Calculated properties

compound, space group, system, functional, remark, ionization potential [eV]
RbPN₂(110), I4̄2d, -, r2SCAN+rVV10, -, 3.91
AgZnInTe₃(130), C222₁, -, r²SCAN, -, 5.34
Li₃Ni₄SbO₈(101̄), C2/m, -, r2SCAN+U, -, 5.14
Sb2SiS4, R-3m, (0001) surface, r2SCAN+rVV10, -, 5.37
MgZnSe2, P-4m2, (112) surface, r2SCAN+rVV10, -, 6.23
half-Heusler LiMgSb(110), -, -, r²SCAN, -, 4.61
CuSbS₃(0001), R3̄, -, r²SCAN, -, 5.94
TmAgTe₂(101̄1), P3̄m1, -, r2SCAN+rVV10, 4f levels left out, 5.33